Calculated properties

Task: estimate the transition-state theory on optB88-vdW//r2SCAN+rVV10 result for the reaction [C5H7O2]* + RuCpEt(CO)2 → [C5H7O2]Ru(C5H5)Et(CO)* + CO (RuCpEt(CO)2 = dicarbonyl(cyclopentadienyl)(ethyl)ruthenium) at a full inhibitor layer of acetylacetone (enol) (bound by Hacac + NH2* → C5H7O2* + NH3; 3.4 per nm²), less one molecule per cell, on a-Si<sub>3</sub>N<sub>4</sub> slab terminated by NH<sub>2</sub> (4.3 nm⁻²) and NH (4.3 nm⁻²) (A = 1.16 nm², P = 10 Pa) (remark: not checked against measurements; an unconfirmed saddle; its edge-sharing tetrahedra may be unusually reactive; one patch of a glass that a learned potential made; the separated products may be too high; the slab has a lower form; with estimated vibrations).
Answer: base-10 logarithm of the per-site net rate in s⁻¹ at 150 °C, assuming no competing reactions -19.3, base-10 logarithm of the per-site net rate in s⁻¹ at 250 °C, assuming no competing reactions -16.1 and base-10 logarithm of the per-site net rate in s⁻¹ at 350 °C, assuming no competing reactions -13.9

Task: estimate the transition-state theory on rev-vdW-DF2//r2SCAN+rVV10 result for the reaction Hf(NMe2)4 → Hf(NMe2)3* + NMe2* (Hf(NMe2)4 = tetrakis(dimethylamido)hafnium) at a full inhibitor layer of hexafluoroacetylacetone (enol) (bound by Hhfac → C5HO2F6* + ½ H2; 2.5 per nm²) on clean Ru(0001) (A = 1.57 nm², P = 10 Pa) (remark: not checked against measurements; an unconfirmed saddle; the inhibitors move aside, over an unknown barrier; the product can fall back, so it assumes a further step that takes 1 s; with estimated vibrations).
Answer: base-10 logarithm of the per-site net rate in s⁻¹ at 150 °C, assuming no competing reactions -23.3, base-10 logarithm of the per-site net rate in s⁻¹ at 250 °C, assuming no competing reactions -21.8 and base-10 logarithm of the per-site net rate in s⁻¹ at 350 °C, assuming no competing reactions -21.5